BaSrTiSnO6 in F-43m was studied in r²SCAN (remark: doubtful: the cell and its end members may not have kept one structure), where its E_mix (ref. Ba2TiSnO6 and Sr2TiSnO6, both Fm-3m) equals 5.776 meV per atom.